Simulation summary

Mg2 S7 Se1 Zn6 (No. 8) was studied in r²SCAN, where its cell parameter a equals 26.26 Å, its lattice parameter b equals 3.879 Å and its c equals 6.728 Å.

La_i× in La2 O1 S2 (No. 72) (pure-element reservoirs, 30-atom supercell) was studied in SCAN+rVV10 (remark: doubtful: it includes the strain energy of another functional's geometry), where its formation energy E_f equals 2.70 eV.

Within HSE, Rh_Sb× (site 3 of 3) in Au1 La2 Rh3 Sb4 (No. 115) (pure-element reservoirs, 30-atom supercell) (remark: doubtful: it includes the strain energy of another functional's geometry) is found to have a formation energy E_f of 2.99 eV.

In2 Sb1 Ti5 (No. 139) was studied in PET-OMAD-S (machine-learned potential), where its Voigt–Reuss–Hill shear modulus equals 44.92 GPa, its E_Hill equals 117.9 GPa, its c11 equals 134.2 GPa, its c12 equals 107.6 GPa, its c13 equals 79.78 GPa and its c33 equals 141.0 GPa.

Within r²SCAN, the (11-20) face of S1 Zr2 (No. 164) (14.1 Å slab) is found to have a mean distance to the closest neighbouring atom of 2.557 Å, a film thickness (nucleus to nucleus) of 12.88 Å and a minimum interatomic distance of 2.501 Å.

V_I× (2-fold site) in C1 I12 Zr6 (No. 148) (pure-element reservoirs, 38-atom supercell) was studied in MACE-MPA-0 (machine-learned potential), where its formation energy E_f equals 2.57 eV.

V_K× in Au1 Br6 K1 (No. 2) (supercell size: 32 atoms) was studied in LDA (remark: doubtful), where its total magnetization of the cell equals 0.107 Bohr magnetons and its largest local magnetic moment (spin contribution) equals 0.007 Bohr magnetons.

Within GGA-PBEsol, Ag1 Co14 Rh1 (No. 8) is found to have a formation energy from the elements of 0.12 eV per atom.

The (110) face of Ga2 Sn1 Te1 (No. 122) (8.7 Å slab) was studied in LDA, where its electron affinity equals 4.17 eV.

Within PET-OMat-S+D3(BJ) (machine-learned potential), a sheet of S10 Sn1 W4 (No. 8) (1L) is found to have an energy of cleavage of 0.47 J/m2.

O12 Ta1 Y6 (No. 148) was studied in MACE-MPA-0 (machine-learned potential), where its c44 equals 62.50 GPa and its VRH Poisson's ratio equals 0.303.

Within BEEF-vdW, Ir2 La2 Pd1 Zn1 (No. 12) is found to have a volume of 20.0 Å3/atom.